Simulation summary

Q: What does DFT-PBE give for 2H-gallium(III) antimonide?
A: The lowest optical phonon at the zone centre (negative if imaginary) is 39.09 cm⁻¹.

Task: estimate the PET-OMat-S (machine-learned potential) result for Mo2TiVO8 [#47] (remark: doubtful: it relaxed to a cell whose proportions differ from the given one's by over 8%).
Answer: lowest optical phonon at the zone centre (negative if imaginary) -133.0 cm⁻¹

Task: estimate the PET-OMAD-S (machine-learned potential) result for Zn6S5Te [#8].
Answer: lowest optical phonon at the zone centre (negative if imaginary) 44.18 cm⁻¹

Task: estimate the DFT-PBEsol result for AuCuSn2 [#164].
Answer: lowest optical phonon at the zone centre (negative if imaginary) 83.85 cm⁻¹